Computed values

crystal, case, theory, result
gaseous HiPr-fmd⁺, "doublet, cation of: N,N'-diisopropylformamidine", ωB97X-D3(BJ), min. signed Hirshfeld charge on one CH3 unit 0.09 e; highest sum of Hirshfeld atomic charges within one CH3 group 0.10 e; min. signed Hirshfeld charge on one CH unit 0.07 e; highest sum of Hirshfeld atomic charges within one CH group 0.25 e; Hirshfeld atomic charge of the N with no bonds to H -0.07 e; stockholder (Hirshfeld) charge on the NH group 0.23 e
gaseous NsBu2⁻, "singlet, anion of: di-sec-butylaminyl radical", ωB97X-D3(BJ), min. signed Hirshfeld charge on one CH3 unit -0.10 e; highest sum of Hirshfeld atomic charges within one CH3 group -0.07 e; partial charge per CH2 group (Hirshfeld) -0.07 e; partial charge per CH group (Hirshfeld) -0.06 e; N Hirshfeld charge -0.40 e
gaseous dmamp⁻, "singlet, anion of: 1-dimethylamino-2-methyl-2-propoxyl radical", ωB97X-D3(BJ), min. signed Hirshfeld charge on one CH3 unit -0.11 e; highest sum of Hirshfeld atomic charges within one CH3 group -0.01 e; N Hirshfeld charge -0.18 e; stockholder (Hirshfeld) charge on the CH2 group -0.01 e; Hirshfeld atomic charge of the C with no bonds to H -0.04 e; O Hirshfeld charge -0.51 e